DFT results

compound  case  functional  remark  result
decomposition of surface-bound Al(CH3)2Cl to surface-bound Al(CH3)Cl and CH3 on aluminum-terminated Ni2Al3(10-11)  -  RPBE//rev-vdW-DF2  this method puts whole depositions too far uphill  reaction energy (each species adsorbed separately) -0.36 eV
the reaction RhCp(CO)2* → RhCp(CO)* + CO* on Rh(100)  -  optB88-vdW//rev-vdW-DF2  this method puts whole depositions too far uphill; an adsorbate's ring lies on the surface, and has nearly left its metal; a ligand is bound by another atom than usual  reaction energy (each species adsorbed separately) -0.39 eV
elementary step Si3H8* → SiH3SiH2SiH2* + H* on NiSi(111) (Ni/Si termination, Cl precoverage 6.9 nm⁻²)  surface cell area 1.16 nm²  rev-vdW-DF2  not checked against measurements; an adsorbed state may be short-lived; the layer rearranges into a higher form than its reference, and a lower one may exist  reaction energy (each species adsorbed separately) -0.15 eV
decomposition of surface-bound CH3CH2I to surface-bound CH3CHI and H on Mo(110) with 10.7 coadsorbed F atoms per nm²  surface cell area 1.12 nm²  rev-vdW-DF2  not checked against measurements; the layer rearranges into a higher form than its reference, and a lower one may exist; an adsorbed state may be short-lived; the layer has a lower arrangement that the search missed  reaction energy (each species adsorbed separately) 0.10 eV
surface reaction CH3CHCHC_ads → CH3CCHC_ads + H_ads on single-crystal Ir(100)  -  RPBE//rev-vdW-DF2  not checked against measurements  reaction energy (each species adsorbed separately) -0.05 eV
reaction Ru(Me-amd)2(CO)2* + O* → Ru(CH3NC(CH3)NCH2)(Me-amd)(CO)2* + OH* on Ru(0001)  Me-amd: N,N'-dimethylacetamidinate  RPBE//rev-vdW-DF2  this method puts whole depositions too far uphill  reaction energy (each species adsorbed separately) 0.25 eV
Al(N(CH3)2)2(ads) + ZrI4(ads) → Al(N(CH3)2)2I(ads) + ZrI3(ads) on Al-terminated D0₂₃-ZrAl3(110)  -  optB88-vdW//rev-vdW-DF2  this method puts whole depositions too far uphill  reaction energy (each species adsorbed separately) 0.10 eV
surface reaction RuF2* + H* ⟶ RuF* + HF* on the Al/Ru-terminated RuAl(110) slab  -  r2SCAN+rVV10//rev-vdW-DF2  this method puts whole depositions too far uphill; the slab's lower magnetic state isn't used  reaction energy (each species adsorbed separately) 1.35 eV
bare (10-10) surface of wurtzite ZnO  reaction SiH3(NiPr2) → SiH3* + NiPr2* (dissociative adsorption), 1.34 nm² surface cell  HSE06-D3(BJ)//r2SCAN+rVV10  not checked against measurements; charge probably enters the slab's conduction band, so it's sensitive to the k-mesh and method  reaction energy (from the separated reactants to the product, at the best site found) -1.00 eV
reaction Al(EtCp)(CH3)* → Al(EtCp)* + CH3* on Al-terminated NiAl(100)  -  optB88-vdW//rev-vdW-DF2  this method puts whole depositions too far uphill; an adsorbate's ring lies on the surface, and has nearly left its metal  reaction energy (each species adsorbed separately) -0.33 eV